1. orthorhombic KHg2AlS4 [I222, no. 23], (010) slab, slab thickness = 11.2 Å: PBEsol electron affinity 4.3 eV
2. tetragonal Li2AcBS4 [I-42m, no. 121], (100) slab, slab thickness = 6.3 Å: r2SCAN electron affinity 3.8 eV
3. cubic TiSe2 [Fd-3m, no. 227], (001) slab, slab thickness = 10.0 Å: HISS electron affinity 5.3 eV
4. InGa4PAs4 [R3m], (11-20) surface, 8.1 Å film: LDA electron affinity 4.1 eV
5. trigonal MgCd3Zn2S6 [P31m, no. 157], (10-10) slab, slab thickness = 12.0 Å: EV93 electron affinity 3.2 eV
6. rhombohedral MgTe [R-3m, no. 166], two-dimensional crystal, N = 2 layers: rVV10 electron affinity 3.4 eV
7. triclinic Sc3AuO6 [P-1, no. 2], (100) slab, slab thickness = 9.6 Å: r2SCAN electron affinity 3.5 eV
8. trigonal Hg2ZnSTe2 [P3m1, no. 156], (11-20) slab, slab thickness = 4.4 Å: HSEsol electron affinity 3.6 eV
9. ullmannite-type IrBiSe, (001) slab, slab thickness = 6.3 Å: r2SCAN+D3(BJ)-ATM electron affinity 4.3 eV
10. Hf3SSe2Te3 [R3], sheet, 2 layers: r2SCAN+D3(BJ) electron affinity 4.7 eV
11. monoclinic Li2TiO3 [C2/c, no. 15], (010) slab, slab thickness = 12.8 Å: HSEsol electron affinity 4.0 eV
12. rhombohedral MgHfO3 [R-3, no. 148], (10-11) slab, slab thickness = 17.5 Å: LDA electron affinity 2.9 eV
13. tetragonal Cs2PbF2Cl2 [I4/mmm, no. 139], (100) slab, slab thickness = 12.2 Å: LDA electron affinity 2.0 eV
14. orthorhombic Ca2CdSbBi [Cmc2_1, no. 36], (100) slab, slab thickness = 4.7 Å: PBEsol electron affinity 3.7 eV
15. ScBi2S4Cl [C2/m], (010) surface, 5.9 Å film: HISS electron affinity 4.4 eV
16. Ga3Al2As5 [I-4m2], (100) surface, 4.0 Å film: PBEsol electron affinity 3.8 eV